Computed values

Tl2HSBr (space group P21/m) by DFT-HSE06 → computed E_g^dir 2.512 eV
LiIn2SbTe2 (space group I-4m2), +0.75% biaxial strain in the (110) plane by RS-DDH → computed E_g^dir 1.052 eV